DFT results

Within hybrid DFT (HSE06), a neutral Mg monovacancy (3-fold site) in RbMg₄Sb₃ [R3̄m] (relative to the pure elements, supercell of 32 atoms) (remark: doubtful: it includes the strain energy of another functional's geometry) is found to have a defect formation enthalpy ΔHf of 2.88 eV.
A neutral S monovacancy (site 8 of 8) in MgCd₄Zn₃S₈ [Cm] (relative to the pure elements, supercell of 32 atoms) was studied in DFT (r2SCAN), where its defect formation enthalpy ΔHf equals 3.17 eV.
Within DFT-PBEsol, neutral As on the Ga site (next to 2 As and 2 P) in Ga₄NPAs₂ [Amm2] (relative to the pure elements, supercell of 32 atoms) is found to have a defect formation enthalpy ΔHf of 1.19 eV.
Within DFT (r2SCAN), a neutral Ga monovacancy (site 3 of 3) in Ga₄N₃P [Pmn2₁] (relative to the pure elements, supercell of 32 atoms) is found to have a defect formation enthalpy ΔHf of 5.85 eV.
Neutral Y on the Cu site (12-fold site) in YCu₃Al₂ [Cmmm] (relative to the pure elements, supercell of 36 atoms) was studied in PET-OMAD-S (machine-learned potential), where its defect formation enthalpy ΔHf equals 2.21 eV.
A neutral H interstitial in W₃MoC₂ [P2/m] (relative to the pure elements, supercell of 36 atoms) was studied in PET-OMat-S (machine-learned potential), where its defect formation enthalpy ΔHf equals 0.49 eV.
A neutral Pd vacancy in Mg10LaPd2 [P-1] (26-atom cell, from the pure elements) was studied in DFT-PBEsol (remark: doubtful: it relaxed to a cell whose proportions differ from the given one's by over 8%), where its defect formation enthalpy ΔHf equals 2.41 eV.
A neutral Cd monovacancy (next to 3 Se and 1 Te) in Cd₃ZnSe₂Te₂ [R3m] (relative to the pure elements, supercell of 32 atoms) was studied in SevenNet-0 (machine-learned potential), where its defect formation enthalpy ΔHf equals 2.11 eV.